DFT results

Task: estimate the ωB97M-V without VV10//ωB97X-D3(BJ) result for gaseous Au(PF3) (name: (trifluorophosphine)gold) (remark: not checked against measurements).
Answer: mean static electronic polarizability ⟨α⟩ 9.94 Å3

Task: estimate the ωB97M-V without VV10//ωB97X-D3(BJ) result for gaseous Cu(thd) (name: (2,2,6,6-tetramethyl-3,5-heptanedionato)copper) (remark: not checked against measurements).
Answer: mean static electronic polarizability ⟨α⟩ 24.7 Å3

Task: estimate the ωB97M-V without VV10//ωB97X-D3(BJ) result for gaseous TaCl5(AsH3) (name: (arsine)pentachlorotantalum) (remark: not checked against measurements).
Answer: mean static electronic polarizability ⟨α⟩ 22.5 Å3

Task: estimate the ωB97M-V without VV10//ωB97X-D3(BJ) result for gaseous AlH2(tBu) (name: (tert-butyl)dihydridoaluminium) (remark: not checked against measurements).
Answer: mean static electronic polarizability ⟨α⟩ 12.1 Å3

Q: What does ωB97M-V without VV10//ωB97X-D3(BJ) give for gaseous VS2 (name: vanadium disulfide) (remark: not checked against measurements)?
A: The mean static electronic polarizability ⟨α⟩ is 12.5 Å3.

Q: What does ωB97M-V without VV10//ωB97X-D3(BJ) give for gaseous AsMe2Ph (name: dimethyl(phenyl)arsine) (remark: not checked against measurements)?
A: The mean static electronic polarizability ⟨α⟩ is 19.1 Å3.

Q: What does ωB97M-V without VV10//ωB97X-D3(BJ) give for gaseous IrCp(C4H6) (name: (butadiene)(cyclopentadienyl)iridium) (remark: not checked against measurements)?
A: The mean static electronic polarizability ⟨α⟩ is 19.5 Å3.

Task: estimate the ωB97M-V without VV10//ωB97X-D3(BJ) result for gaseous MoH2F2 (name: difluorodihydridomolybdenum) (remark: not checked against measurements; a ground state's spin is unsure).
Answer: mean static electronic polarizability ⟨α⟩ 6.22 Å3

Task: estimate the ωB97M-V without VV10//ωB97X-D3(BJ) result for gaseous Si(NEt2)(OMe)2 (name: (diethylamido)dimethoxosilicon) (remark: not checked against measurements).
Answer: mean static electronic polarizability ⟨α⟩ 18.2 Å3

Task: estimate the ωB97M-V without VV10//ωB97X-D3(BJ) result for gaseous Ta(NMe2)4 (name: tetrakis(dimethylamido)tantalum) (remark: not checked against measurements).
Answer: mean static electronic polarizability ⟨α⟩ 28.0 Å3

Task: estimate the ωB97M-V without VV10//ωB97X-D3(BJ) result for gaseous NbF (name: niobium monofluoride) (remark: not checked against measurements).
Answer: mean static electronic polarizability ⟨α⟩ 11.8 Å3

Task: estimate the ωB97M-V without VV10//ωB97X-D3(BJ) result for gaseous SiI2 (name: diiodosilylene) (remark: not checked against measurements).
Answer: mean static electronic polarizability ⟨α⟩ 15.5 Å3